First-principles data

r2SCAN predicts that the (110) surface of IrRhCoAl3 (space group P4mm) (4.2 Å film) (remark: doubtful: the k-mesh, or the interpolation on it, may be too coarse) has a work function of 4.8 eV. HSE06 predicts that a sheet of VTaCSe2 (remark: doubtful) has a work function of 4.9 eV. MGGAC predicts that the (100) surface of Au2GeSb (space group Pmmn) (12.5 Å film) has a work function of 4.8 eV. HSE06 gives the (10-10) face of La3RhPt2In3 (space group No. 189) (19.9 Å film) a work function of 3.0 eV. optB88-vdW predicts that the (110) face of PdPt3Ge2 (space group No. 26) (9.9 Å film) has a work function of 4.9 eV. PBEsol gives a slab cut parallel to the (110) plane of VO2 (about 13 Å thick, with Se for the outermost O) a work function of 5.1 eV. SG4 predicts that the (110) face of ZrCu2In (space group No. 225) (6.7 Å film) has a work function of 4.3 eV. r2SCAN predicts that the (11-20) surface of NiCuSb2 (space group P-3m1) (14.2 Å film) has a work function of 4.6 eV.